{"compound": "tetragonal In", "space_group": "I4/mmm, #139", "system": "body-centred tetragonal structure, in tension along [110], other stresses relaxed", "method": "DFT (r2SCAN)", "remark": "in r2SCAN the structure is unstable, or nearly so, even before it's strained; past the peak, where the crystal may have given way", "distance between the In-In neighbours that the load stretches most (at 2.8% tensile strain) [Å]": 3.276}